Simulation summary

MnF4 [Cmce] was studied in DFT-HSE06, where its redshift of the HSE06 gap Eg upon FM alignment of the moments equals 0.70 eV and its HSE06 band gap Eg for ferromagnetic ordering equals 2.22 eV.